Calculated properties

compound, space group, case, theory, remark, result
Si-for-Al substitution at the (211) twin boundary in θ-CuAl2, -, "substitutional at an Al site 1.5 Å from the GB plane, one solute per 0.74 nm²", r2SCAN, not checked against measurements, segregation energy relative to a substitutional site in bulk CuAl2 (negative = favorable segregation) 0.03 eV
the reaction SiCl3N(C(CH3)(NCH(CH3)2))(CH(CH3)2)* → iPr-amd* + SiCl3* on Co/Si-terminated CoSi(100), -, "iPr-amd: N,N'-diisopropylacetamidinate", RPBE//rev-vdW-DF2, "only an estimate, as no saddle converged; further bonds break past the saddle", "apparent activation barrier, referenced to the gas-phase reactant 2.77 eV"
Y_Hf–V_O pair at the 180° domain wall lying in the (100) plane of the polar o-phase (Pca2₁) of HfO2, -, "with the tetragonal pattern reversed and the polar layers in register, charge +1, defect at (0, 0, 0) and (0.25, -0.25, 0.25) of the non-polar parent's cell, 3-fold O site, one defect per 51 Å² of wall", HSE06 on r²SCAN+rVV10 geometries, "not checked against measurements; the defect changes its form as the wall passes; a layer can be half reversed, so the wall's places are only nominal; the wall slides freely from some places; the wall is held partway through a step, so it depends on the defects' spacing; uncorrected for its images' field, which can attract the wall", E_b to the domain wall (positive if attractive) 1.472 eV
low-density amorphous InGaZnO4 (5.53 g/cm³), -, "pristine, quenched model 3", HSE06 ΔSCF on r²SCAN geometries, such values missed their lab check; a learned potential made the glass, offset of the average oxygen 1s minus indium 3d binding-energy difference from the crystalline In2O3 value 0.17 eV; shift of the average ΔBE (O 1s − Ga 2p) from its value in crystalline β-Ga2O3 -0.19 eV; offset of the average oxygen 1s minus zinc 2p binding-energy difference from the crystalline ZnO value -0.34 eV
dissociation of adsorbed SiO into adsorbed O and Si on the Si-terminated PtSi(011) surface (lattice parameters b < a < c), -, -, rev-vdW-DF2, not checked against measurements; the surface itself rearranges, reaction energy at infinite separation of the adsorbed species 0.93 eV
formation of the CrO2⁺/O⁻ ion pair in electron collisions with free CrO3 molecules, -, -, r²SCAN-D4//ωB97X-D3(BJ), not checked against measurements, 0 K thermochemical limit for the reaction 13.02 eV
alpha-quartz SiO2, P3221, "F substitutional on O, charge-state-specific ground-state geometry", r2SCAN, not checked against measurements, charge-state transition level (+1/-1) referenced to the VBM 4.32 eV; pressure coefficient of ε(+1/-1) − E_V 11 meV/GPa; pressure coefficient of E_C − ε(+1/-1) 82 meV/GPa
4H-SiC, -, "C self-interstitial next to an O interstitial defect, 4H polytype, charge +1, spin 1/2, about Cs symmetry, nucleus: C with 2 C at 1.44 to 1.48 Å and 1 Si at 1.72 Å, part of the defect and with the most spin", PBEsol on HSE06 geometries, -, isotropic ¹³C hyperfine coupling constant 31.9 MHz; dipolar ¹³C hyperfine coupling constant T (A∥ = a_iso + 2T) 43.5 MHz; spin density integrated over the atom's Voronoi cell 0.429 electrons
cubic Sc2O3, Ia-3, "As interstitial defect, Δμ_i = 0 for all elements, relative to the elemental phases", r²SCAN with HSE06 band edges, a lower state may be missing; not checked against measurements, midgap formation energy 5.09 eV; most stable charge state with the Fermi level at midgap 1 e
appearance of Cl⁺ from gaseous AsHCl2 under electron impact (co-products: AsHCl + 2 e⁻), -, -, ωB97M-V//ωB97X-D3(BJ), not checked against measurements, 0 K thermochemical limit for the reaction 16.14 eV
monoclinic (P21/c) Hf0.5Zr0.5O2 with Lu on 6.25% of the cation sites and Ta on 6.25% of the cation sites, -, "stress-free, one quasi-random Hf14Zr14Lu2Ta2O64 cell", r2SCAN, not checked against measurements, ΔE vs. Pca2_1 -52.1 meV per formula unit
the first intermediate in the aqueous oxidation of the Ge-Si bond of Ge(OH)3-SiH3 (a cluster model of SiGe) by peracetic acid, -, "3 further explicit waters, etchant at 1 mol/L, multistep oxidation; at this point: with the bond whole", ωB97M-V/SMD//B3LYP-D4, -, WBI(Ge–Si_leaving) 0.84; net atomic charge of the germanium centre from intrinsic atomic orbitals 1.25 e; IAO partial charge of the leaving silicon atom 0.58 e
isolated Ca⁰–V⁰ atom pair, -, "lowest electronic state found, unrestricted calculation", scalar-relativistic ωB97M-V, unlike r2SCAN's, net number of unpaired electrons at 1.5 Å 3
"HCl on an initially clean TiO2(101) surface, anatase polymorph", -, "molecular adsorption, coverage 0.86 nm⁻²", RPA@PBEsol//r²SCAN+rVV10, not checked against measurements, adsorption energy E_ads (negative = exothermic) -0.40 eV
cleavage of the Si–N bond of the silicon nitride cluster model Si(NH2)2(OH)-NHSiH3 by HCl in aqueous solution, -, "3 extra explicit H2O, [preassociated etchant] = 1 M, associative mechanism", ωB97M-V/SMD//B3LYP-D4, this method missed its lab check, "Gibbs free energy of the third intermediate (adduct) relative to the separated reactants at 25 °C 3.6 kJ/mol; Gibbs energy of the fourth transition state relative to the separated reactants (Si-N breaks and Si-Cl breaks, 25 °C) 13.6 kJ/mol; G(product complex) − G(separated reactants) at 25 °C -43.8 kJ/mol"
the gas-phase dissociative electron attachment e⁻ + AsClBr2 → AsClBr + Br⁻, -, -, ωB97M-V//ωB97X-D3(BJ), not checked against measurements, 0 K thermochemical limit for the reaction -0.77 eV